Crystal & System & Theory & Remark & Segregation energy relative to a substitutional site in bulk Rh (negative = favorable segregation) [eV] \\
\hline
P in the symmetric tilt Σ3(112)/[1$\bar{1}$0] GB of fcc Rh & one solute per 0.71 nm² of GB, occupying the Rh site that is most compressed & r2SCAN & this method missed its lab check & -0.04 \\